DFT results

Compound  System  Method  Remark  Energy difference ΔE with respect to F at the surface adsorption site [eV]
subsurface interstitial F under the Si-terminated tetragonal WSi2(112) surface  the most weakly bound atom of an adsorbed layer of 4.8 F atoms/nm² (4 per cell), with the others left on the surface, most stable site 2.15 to 4.3 Å deep  BEEF-vdW on rescaled rev-vdW-DF2 geometries  the same calculation in rev-vdW-DF2 missed its lab check on pure metals; metastable, as a structure with a displaced host atom lies lower  6.21
subsurface interstitial F under the ferromagnetic Ni(111) surface  the most weakly bound atom of an adsorbed layer of 10.5 F atoms/nm² (5 per cell), with the others left on the surface, most stable site up to 2.15 Å deep  RPBE on rescaled rev-vdW-DF2 geometries  the same calculation in rev-vdW-DF2 missed its lab check on pure metals  3.14
interstitial fluorine just below the Al/Ru-terminated (110) surface of RuAl  the most weakly bound atom of an adsorbed layer of 10.5 F atoms/nm² (8 per cell), with the others left on the surface, most stable site 2.15 to 4.3 Å deep  RPBE on rescaled rev-vdW-DF2 geometries  the same calculation in rev-vdW-DF2 missed its lab check on pure metals; metastable, as a structure with a displaced host atom lies over 1 eV lower; reference state: metastable, as a structure with a displaced host atom lies over 1 eV lower  3.35
subsurface F interstitial at the Si-terminated Mo₃Si(110) surface  the most weakly bound atom of an adsorbed layer of 10.3 F atoms/nm² (7 per cell), with the others left on the surface, most stable site up to 2.15 Å deep  BEEF-vdW on rescaled rev-vdW-DF2 geometries  the same calculation in rev-vdW-DF2 missed its lab check on pure metals; reference state: metastable, as a structure with another adatom moved lies lower  4.93
subsurface F_i at the Si-terminated C49-TiSi₂(021) surface  axes a < c < b, the most weakly bound atom of an adsorbed layer of 4.9 F atoms/nm² (4 per cell), with the others left on the surface, most stable site up to 2.37 Å deep  r2SCAN+rVV10 on rescaled rev-vdW-DF2 geometries  the same calculation in rev-vdW-DF2 missed its lab check on pure metals; the real surface would probably be partly covered by its own adatoms; metastable, as a structure with a displaced host atom lies over 1 eV lower  3.95
subsurface F interstitial in Rh(100)  the most weakly bound atom of an adsorbed layer of 10.4 F atoms/nm² (6 per cell), with the others left on the surface, most stable site up to 2.15 Å deep  r2SCAN+rVV10 on rescaled rev-vdW-DF2 geometries  the same calculation in rev-vdW-DF2 missed its lab check on pure metals; metastable, as a structure with another adatom moved lies lower  2.53
subsurface interstitial F under the Co/Si-terminated CoSi2(110) surface  the most weakly bound atom of an adsorbed layer of 4.9 F atoms/nm² (4 per cell), with the others left on the surface, most stable site up to 2.15 Å deep  r2SCAN+rVV10 on rescaled rev-vdW-DF2 geometries  the same calculation in rev-vdW-DF2 missed its lab check on pure metals; metastable, as a structure with a displaced host atom lies over 1 eV lower  3.85